Computed values

Task: estimate the ωB97M-V/SMD//B3LYP-D4 result for the second transition state for Ti–O bond cleavage in Ti(OH)₃-OTi(OH)₃ (TiO₂ cluster model) by HF in aqueous solution (6 further explicit waters, etchant at 1 mol/L, a path on which the metal first binds the new group; at this point: Ti-O breaks).
Answer: WBI of the Ti–O bond to the leaving group 0.04, central Ti atomic charge (IAO) 1.43 e and leaving-oxygen IAO charge -0.69 e